We ran EAM (force field) on Co3Pt3Ni2 (R3m) and found that its bulk modulus B is 196 GPa.
When hcp Ti is calculated with LDA, the average DOS within approximately ±0.2 eV of the Fermi level is 1.067 states/eV per atom and the average band velocity magnitude at EF is 2.546 10⁵ m/s.
When an iodine-for-sulfur substitution in In₂SSe (R3m) (1 out of 7) is calculated with MACE-MPA-0+D3(BJ) (machine-learned potential), the substitutional energy is 0.15 eV.
When a neutral rubidium vacancy in CaF₃Rb (Pm3̄m) (40-atom supercell) is calculated with HSE06 (remark: doubtful: the cell's symmetry or starting geometry may have kept it from a lower structure), the max. atomic spin moment ms is 0.057 μB.